DFT results

Calculations on the Au₃Cu (110) surface in P4/mmm (8.1 Å film) with PET-OMAD-S (machine-learned potential) yield a surface energy γ of 1.31 J/m².
With HSEsol, we obtain for LiScBiNbO₆ in Pm a computed E_g of 4.30 eV.
With GGA-PBEsol, we obtain for a sheet of ordered GeS₁.₅Se₀.₅ (remark: doubtful) an E_vac − E_CBM of 5.66 eV.
With GGA-PBEsol, we obtain for Sb at the Ge position (SbGe) in Pt₃GeSi in Cmcm (1 in 6) a density of states within about 0.4 eV of the Fermi energy of 0.320 states/eV per atom.
With PBE+D3, we obtain for a (001) film of magnesium monoxide (about 8 Å thick, with Zn for the outermost Mg) an E_vac − E_CBM of 3.49 eV.
Calculations on TaSiC₂ in P3m1 with GGA-PBEsol yield a density of states within about 0.4 eV of the Fermi energy of 0.406 states/eV per atom.
With GGA-PBEsol, we obtain for cesium silicofluoride in Fm-3m an a-axis lattice constant of 8.835 angstrom, a volumetric mass density of 3.928 g cm⁻³, a mean nearest-neighbour distance of 2.040 angstrom and a shortest interatomic distance of 1.720 angstrom. Measurements on Cs2SiF6 (Fm-3m) find a = 8.88 Å (K2PtCl6 type).
Calculations on the NaSnP (11-20) surface in P6₃mc (7.9 Å film) with GGA-PBEsol yield an E_vac − E_CBM of 2.48 eV.
With r2SCAN meta-GGA, we obtain for the (001) surface of NaBH4 in P42/nmc (11.6 Å film) an E_vac − E_CBM of 0.55 eV.
With PBE+D3(BJ), we obtain for a sheet of NbSSe in P-3m1 (2 layers) a density of states within about 0.2 eV of the Fermi energy of 0.870 states/eV per atom.
Calculations on Cd at the Ga position (CdGa) in In₂ScGaO₆ in R3 (1 in 4) with r2SCAN meta-GGA yield a net μ_spin per cell of 1 μ_B and a largest on-site spin moment of 0.115 μ_B.
Calculations on neutral Se on the S site (SeS) (next to 2 Pt and 1 Sn) in SnPtS₃Se in Ima2 (24-atom cell, from the pure elements) with r2SCAN meta-GGA yield an E_f of 0.07 eV.
With GGA-PBE, we obtain for the rock-salt aluminium nitride (110) surface (7.2 Å film) an ionization energy of 4.52 eV. Experimentally, AlN (P63mc) has an ionisation energy of 9.5 eV (air-exposed epitaxial film, unchanged after sputter and anneal, synchrotron ARUPS).
Calculations on a (10-11) film of LaGa₂ (about 9 Å thick) with GGA-PBE yield a computed E_g of 0.00 eV.
With GGA-PBE, we obtain for the Sn₂GeSeTe₂ (010) surface in P2₁/m (6.5 Å film) a computed direct gap E_g,dir of 0.790 eV.
With GGA-PBE, we obtain for Cr₂V₂O₇ in C2/m a largest on-site spin moment of 2.475 μ_B.
With GGA-PBEsol, we obtain for C substituting for N in Al3InN4 in P-43m (1 in 16) a computed widest gap in the density of states around E_F of 1.494 eV and a computed energy separation between the highest filled and lowest empty states of 0.373 eV.
Calculations on the ordered In₀.₅Al₀.₅N (11-20) surface in R-3m (6.2 Å film) with DFT-LDA (remark: doubtful: it includes the strain energy of another functional's geometry) yield a surface energy γ of 1.93 J/m².
Calculations on neutral S on the Ta site (STa) in TaWS₄ in P-3m1 (36-atom cell) with r2SCAN+rVV10 yield a density of states within about 0.4 eV of the Fermi energy of 0.268 states/eV per atom.
Calculations on Ta₃WC₄ in Pm-3m with DFT-LDA (remark: doubtful: it includes the strain energy of another functional's geometry) yield a TaC–WC mixing energy (Fm-3m endmembers as reference) of 8.970 meV atom⁻¹.
Calculations on a (001) film of GeO2 (about 7 Å thick) with GGA-PBEsol yield an ionization energy of 7.10 eV.
Calculations on spinel nickel cobalt sulphide with r2SCAN meta-GGA yield an a-axis lattice constant of 9.293 angstrom. In experiments on NiCo2S4 (Fd-3m), a = 9.392 Å (spinel).
With MS2, we obtain for the ordered Hf₀.₅Ti₀.₅Ge (010) surface in Amm2 (3.8 Å film) a density of states within about 0.2 eV of the Fermi energy of 1.127 states/eV per atom.
With DFT-LDA, we obtain for the zinc-blende Si₀.₅Ge₀.₅ (110) surface (5.9 Å film, hydrogen-capped) an E_vac − E_CBM of 3.38 eV.